Computed values

When ordered Ta₁.₅Nb₁.₅Ge [#155] (+0.75% uniaxial strain along [0001]) is calculated with PBEsol, the mean atomic volume is 17 A^3/atom.